reaction Ir(C2H4)2(acac)* → Ir(CH3C(O)CC(CH3)O)(C2H4)2* + H* on Ir(211) precovered with 5.5 H per nm², 1.82 nm² cell, acac: acetylacetonate by optB88-vdW//rev-vdW-DF2 (remark: the same calculation in rev-vdW-DF2 missed its lab check on clean surfaces' barriers) → ETS − EIS, with the adsorbed reactant as initial state 1.14 eV, transition-state energy relative to the gas-phase reactant -0.84 eV, difference in gas-referenced transition-state energy between the covered and clean surfaces (covered − clean) 1.46 eV
reaction Mo(PhEt)2* → Mo(cyclo[C(CHCH3)CHCHCHCHCH])(PhEt)* + H* on Mo(110) precovered with 4.6 NH per nm², 1.75 nm² cell, PhEt: ethylbenzene by RPBE//rev-vdW-DF2 (remark: the barrier may be far too high, as the path may not begin at the reactant's lowest pose; the reactant is unbound in this method, so this means little) → ETS − EIS, with the adsorbed reactant as initial state 0.47 eV
Ru(CH2CHCHCH2)(CO)3* → Ru(CH2CHCHCH)(CO)3* + H* on Ru(0001) by r2SCAN+rVV10//rev-vdW-DF2 (remark: the same calculation in rev-vdW-DF2 missed its lab check; a ligand is bound by another atom than usual) → ETS − EIS, with the adsorbed reactant as initial state 0.30 eV
the reaction RhF6* → RhF5* + F* on Rh(111) precovered with 6.0 NH per nm², 1.01 nm² cell by RPBE//rev-vdW-DF2 (remark: the layer rearranges into a higher form than its reference, and a lower one may exist) → ETS − EIS, with the adsorbed reactant as initial state 0.98 eV